{"formula": "tetragonal Hf2TaAu", "sg": "P4/mmm, tetragonal", "xc": "the learned potential PET-MAD, at its own relaxed structure and not DFT's", "mean atomic volume of the MLFF-optimized structure [Å³/atom]": 19.51, "formation energy from a machine learning potential at its own optimized geometries [eV per atom]": -0.275, "MLIP energy above competing phases (MLIP-relaxed structures) [meV atom⁻¹]": 61}